Simulation summary

Q: What does HISS give for the Cs2Pd3S4(110) surface (Fmmm, orthorhombic) (10.8 Å thick film) (remark: doubtful: the run may have ended in a false, metastable or unconverged electronic or spin state)?
A: The computed band gap is 0.0 eV.

Task: estimate the r2SCAN result for the Fr4HfTe4(110) surface (I-42m, tetragonal) (5.5 Å thick film).
Answer: computed band gap 2.1 eV

Task: estimate the BEEF-vdW result for Ru2Si (Pnma, orthorhombic).
Answer: computed band gap 0.0 eV

Q: What does r2SCAN give for the (100) surface of LaNiCuAl2 (P4/nmm) (6.3 Å film)?
A: The computed band gap is 0.0 eV.

Q: What does r2SCAN give for the (11-20) surface plane of KOsF6 (potassium hexafluoroosmate(V)) (R-3, rhombohedral) (11.3 Å thick film)?
A: The computed band gap is 1.8 eV.

Task: estimate the HSE06 result for Cs2Br2Cl3F (P3m1, trigonal).
Answer: computed band gap 4.0 eV

Task: estimate the HSE06 result for the (110) surface of FePd3Cu (Cmcm) (7.6 Å film).
Answer: computed band gap 0.0 eV

Task: estimate the HSE06 result for the Zr6AlO(11-20) surface (R-3, rhombohedral) (8.4 Å thick film).
Answer: computed band gap 0.0 eV

Q: What does PBEsol give for KNaCu2S2 (Imm2, orthorhombic)?
A: The computed band gap is 0.3 eV.

Task: estimate the HSE06@PBE result for the (100) surface of NaMgSb (P4/nmm) (11.5 Å film).
Answer: computed band gap 1.4 eV

Task: estimate the PBEsol result for the RhCu4Zn5(101) surface (P4/mmm, tetragonal) (5.8 Å thick film).
Answer: computed band gap 0.0 eV

Task: estimate the r2SCAN result for NbRhPt3 (Cmcm, orthorhombic).
Answer: computed band gap 0.0 eV

Task: estimate the M05 result for GaAl2In2BP6 (Cm, monoclinic).
Answer: computed band gap 2.3 eV

Task: estimate the PBEsol+D3(BJ) result for the In2Ga3P2Sb3(010) surface (Cm, monoclinic) (4.2 Å thick film).
Answer: computed band gap 1.4 eV

Q: What does r2SCAN+D3(BJ) give for the (110) surface of VPdAu (I4mm) (13.6 Å film)?
A: The computed band gap is 0.0 eV.

Q: What does HLE17 give for a (101) surface slab of CdO (cadmium oxide) (approximately 10 Å thick)?
A: The computed band gap is 1.8 eV.

Task: estimate the SOGGA result for Fe5Sn (P-3m1, trigonal).
Answer: computed band gap 0.0 eV

Q: What does r2SCAN give for W4Te5S3 (Cm, monoclinic)?
A: The computed band gap is 0.9 eV.

Q: What does vdW-DF2 give for the (100) surface of K3F2Br (Immm) (10.7 Å film)?
A: The computed band gap is 3.0 eV.

Q: What does HISS give for a (11-20) surface slab of V2AlC (vanadium aluminum carbide) (thickness t ≈ 7 Å (ordered-cell indices), Sn substitution at the outermost Al sites)?
A: The computed band gap is 0.0 eV.

Q: What does HSE06 give for the Nb4GeC2Sb(11-20) surface (P-6m2, hexagonal) (6.5 Å thick film)?
A: The computed band gap is 0.0 eV.

Q: What does HSE06 give for YScS3 (Cmcm)?
A: The computed band gap is 1.3 eV.

Task: estimate the HSE03 result for NbNi2 (P63/mmc).
Answer: computed band gap 0.0 eV

Q: What does LDA give for the (010) surface of Zr2NiSi2 (C2/m) (5.8 Å film)?
A: The computed band gap is 0.0 eV.

Task: estimate the HSE06 result for a (101) surface slab of Sc3Ru2Pt (roughly 12 Å in thickness, a {310} face of the cubic parent, outermost ruthenium substituted with cobalt).
Answer: computed band gap 0.0 eV

Q: What does HSE06 give for the (110) surface of CuSnSb (F-43m) (9.1 Å film)?
A: The computed band gap is 0.0 eV.

Task: estimate the r2SCAN+rVV10 result for the HgPb2Br4(001) surface (C2/m, monoclinic) (14.4 Å thick film).
Answer: computed band gap 2.4 eV

Q: What does HSE06 give for the (010) surface of PtPdTe2Se2 (P21/c) (16.3 Å film)?
A: The computed band gap is 0.0 eV.

Q: What does r2SCAN+D4 give for the BaIn2Te4(101) surface (P4/nbm, tetragonal) (10.9 Å thick film)?
A: The computed band gap is 1.3 eV.

Task: estimate the HSE06 result for the Ti2Ni2Ga(100) surface (P4/mbm, tetragonal) (10.0 Å thick film).
Answer: computed band gap 0.0 eV

Q: What does LDA (VWN) give for the CaAg2Sn(001) surface (Pmmn, orthorhombic) (10.6 Å thick film)?
A: The computed band gap is 0.0 eV.

Task: estimate the PBEsol+DMFT result for the MnFeS3(100) surface (P2_1/m, monoclinic) (11.1 Å thick film).
Answer: computed band gap 0.0 eV